ωB97M-V/SMD//B3LYP-D4 run on transition state no. 3 for aqueous Si-O bond cleavage of the SiO2 cluster model Si(OSiH3)2(OH)-OH by HF2⁻ together with a NH4⁺ ion, 3 further explicit waters, etchant at 1 mol/L, its parts already together, associative path; at this point: Si-O breaks finished: Wiberg bond order between the central Si and the leaving O = 0.23, net atomic charge of the silicon centre from intrinsic atomic orbitals = 1.94 e, intrinsic atomic orbital (IAO) charge of the departing oxygen = -0.74 e
DD-PBE0 on HSE06 geometries run on zinc-blende BN, pair made of a substitutional carbon impurity at the nitrogen site and a substitutional silicon impurity at the boron site (C_N–Si_B), charge +1, spin 1/2, about C3v symmetry, nucleus: C with 3 B at 1.56 to 1.57 Å and 1 Si at 1.74 Å, part of the defect and with the most spin (remark: probably depends on the cell's size) finished: isotropic ¹³C hyperfine coupling constant = 68.4 MHz, ¹³C anisotropic hyperfine parameter b (A∥ = a + 2b) = 27.7 MHz, N↑ − N↓ in the atom's Voronoi cell = 0.251 electrons
DD-PBE0 on HSE06 geometries run on beta-Ga2O3 (C2/m), W on Ga's site, charge +1, spin 1, on the Ga site with 6 O at a mean 2.00 Å, about C1 symmetry, nucleus: W with 6 O at 1.95 to 2.11 Å, part of the defect and with the most spin (remark: transition-metal guests' couplings missed their lab check; much of the isotropic part may be the PAW potential's error; the PAW potential made test molecules' isotropic parts too large; the orbital term is left out, and may be large; the isotropic part lacks core polarization) finished: ¹⁸³W isotropic hyperfine coupling constant = -183 MHz
r²SCAN+rVV10//rev-vdW-DF2 run on the reaction CH3CH(CH3)OH* → CH3CH(CH3)O* + H* on Mo(110) precovered with 5.3 I per nm², 1.12 nm² cell (remark: the same calculation in rev-vdW-DF2 missed its lab check on clean surfaces' barriers; any barrier to entering the layer is left out) finished: transition-state energy referenced to the vapor-phase reactant = -0.39 eV
PBEsol run on lanthanum-doped HfO2 in the polar Pca2_1 phase, La on 6.25% of cation sites with compensating V_O on 1.56% of O sites, (111)-oriented film at +1% epitaxial strain, biaxial, one Hf30La2O63 special quasirandom structure, uniform switching in which polar layers become spacers and vice versa (remark: not checked against measurements; the band's highest image may be no saddle) finished: ferroelectric switching barrier = 71.1 meV per formula unit
r2SCAN run on Hf on Si's site near the interface of HfO2 on Si(001), 0.4 Å into the amorphous HfO2 from interface 2, the lower (001) face of Si against HfO2, at a site bonded to 2 O + 2 Si (remark: one site in one model; includes a wider rearrangement of the stack; the same calculation in HSE06 missed its lab check) finished: defect level (+1/0) above E_V of silicon = 0.21 eV
BEEF-vdW on rescaled rev-vdW-DF2 geometries run on fluorine outdiffusion at silicon-terminated tetragonal MoSi2(112), 1.2 F/nm², most stable site at 2.15–4.3 Å depth → most stable site at depth ≤ 2.15 Å (remark: not checked against measurements; not the effective barrier, as the route passes a lower minimum that would trap the atom) finished: energy of the saddle point relative to the starting site, without zero-point energy = 0.82 eV
LAK + Landauer transport run on Sn at the Σ5 (310)[001] symmetric tilt grain boundary in bcc W, taking the place of tungsten atoms, 3.15 solute atoms per square nanometre (remark: the same calculation in r2SCAN missed its lab check on pure metals' clean boundaries; may not be converged) finished: change in specific resistance relative to the clean grain boundary = 0.8 fΩ m², ASR (area-specific resistance) = 2.08 fΩ m², ⟨R⟩, average electron reflection probability = 61.5 %, Landauer G/A = 0.2950 ×10¹⁵ S/m²
LDA run on zinc-blende GaN doped with 18.8% Ca on the cation sublattice and compensated by 6.25% vacancies on the N sublattice, cell and ions relaxed to zero stress, single Ga39Ca9N45 SQS cell (remark: not checked against measurements) finished: energy relative to the wurtzite phase = 75.4 meV per formula unit
HSE06 run on monoclinic ZrO2 (P21/c, monoclinic), pair made of a substitutional carbon impurity at the oxygen site and a substitutional hafnium impurity at the zirconium site (C_O–Hf_Zr), charge +3, spin 1/2, on the O site with 3 Zr at a mean 2.09 Å, about C1 symmetry, nucleus: O with 1 C at 1.38 Å and 2 Zr at 2.21 to 2.22 Å, 1.38 Å from the atom with the most spin finished: site-projected net spin of p character (PAW sphere) = 0.077 electrons
optB88-vdW//rev-vdW-DF2 run on *Ir(CH2CHCH2)(CO)3 → *Ir(CH2CHCH)(CO)3 + *H on CH2CHCH2*-precovered Ir(211), 2.2 CH2CHCH2* nm⁻², in-plane cell area 1.82 nm² (remark: the same calculation in rev-vdW-DF2 missed its lab check on clean surfaces' barriers; it binds differently on the clean surface) finished: transition-state destabilisation relative to the clean surface, both energies referenced to the gas (positive = less stable) = 0.14 eV
PBEsol run on TiSi2 (Fddd, orthorhombic), randomly placed Re atoms on Ti sites, c = 2.9/100 per lattice site, or 9% relative to Ti sites only finished: typical Re–Re nearest-neighbor distance = 4.42 angstrom, typical distance d(Re–Ti) to the closest Ti atom = 3.16 angstrom, typical distance d(Re–Si) to the closest Si atom = 2.53 angstrom, typical Ti–Ti nearest-neighbor distance = 3.16 angstrom, typical distance d(Ti–Si) to the closest Si atom = 2.52 angstrom, typical Si–Si nearest-neighbor distance = 2.50 angstrom
r2SCAN run on AlP (F-43m), cleavage on the (100) plane, cut between atomic planes 1.37 Å apart, with Al outermost on one side and P on the other finished: traction at a rigid opening displacement of 0.15 Å = 11.8 GPa, traction at a rigid opening displacement of 0.3 Å = 21.5 GPa, traction at a rigid opening displacement of 0.45 Å = 28.6 GPa, traction at a rigid opening displacement of 0.6 Å = 33.4 GPa, traction at a rigid opening displacement of 0.76 Å = 35.0 GPa, traction at a rigid opening displacement of 0.8 Å = 34.9 GPa
r2SCAN run on ordered Hf0.5Zr0.5O2 (Pc, monoclinic), substitutional antimony impurity at the hafnium site (Sb_Hf), M_tot = 1 μ_B at q = -2, M_tot = 0 μ_B at q = -3, metastable state at q = -3 (remark: one charge is never the lowest (negative U); the same atoms are lower as another defect; such values missed their lab check) finished: relaxation energy in charge state -2, from the equilibrium geometry of charge state -3 = 1.13 eV, Huang–Rhys S of the final charge state -2 after a vertical transition at the geometry of charge state -3 = 39, effective harmonic phonon energy of the q = -2 potential energy curve in the -2/-3 configuration coordinate diagram = 24 meV, effective harmonic phonon energy of the q = -3 potential energy curve in the -2/-3 configuration coordinate diagram = 21 meV
G0W0@ωB97X-D3(BJ)//ωB97X-D3(BJ) run on gaseous InMe2(iPr-amd), name: (N,N'-diisopropylacetamidinato)dimethylindium (remark: not checked against measurements) finished: electron binding energy of occupied level 2, numbered downward from the highest with degenerate levels taken together = 8.9 eV, electron binding energy of occupied level 3, numbered downward from the highest with degenerate levels taken together = 9.2 eV, electron binding energy of occupied level 4, numbered downward from the highest with degenerate levels taken together = 10.1 eV, electron binding energy of occupied level 5, numbered downward from the highest with degenerate levels taken together = 11.2 eV, electron binding energy of occupied level 6, numbered downward from the highest with degenerate levels taken together = 12.1 eV, electron binding energy of occupied level 7, numbered downward from the highest with degenerate levels taken together = 12.2 eV
r²SCAN+rVV10 run on GaF3(01-12) at its fivefold site, ligand transfer F* + NbCl5 → Cl* + NbFCl4, which hands Cl to a top Ga atom (originally bonded to 5 F), 2.01 nm² cell (remark: not checked against measurements) finished: E(most strongly bound state found) − E(separated reactants) = -2.41 eV